Computed values

α-tantalum hemicarbide / GW (G0W0 from PBEsol) / N(E) within ~0.2 eV of EF: 0.237 states/eV per atom